DFT results

With PBEsol+DMFT, we obtain for the (100) face of RhPdGa intermetallic (I4mm) (11.6 Å thick layer) a maximum long-time d-shell magnetic moment in the paramagnetic phase of 0.249 μB, a maximum short-time (τ = 0) d-shell moment of 1.227 μB and a ratio of the quasiparticle effective mass to the band mass of 1.221.

With PBEsol+DMFT, we obtain for the (101) face of ZrTiAg intermetallic (P4/nmm) (9.7 Å thick layer) a maximum long-time d-shell magnetic moment in the paramagnetic phase of 0.575 μB, a maximum short-time (τ = 0) d-shell moment of 1.768 μB and a ratio of the quasiparticle effective mass to the band mass of 1.176.